DFT results

Calculations on B10La2Ni (Pbam, no. 55) with r2SCAN yield a Re(ε) at 633 nm of 2.4 and an absorptive part ε2 of the complex permittivity for 633 nm light of 13. With r²SCAN+rVV10, we obtain for Br6Li2Pt (P-31m, no. 162) a Bader partial charge averaged over Li sites of 0.90 e, a Bader partial charge averaged over Pt sites of 0.67 e and a Bader partial charge averaged over Br sites of -0.41 e.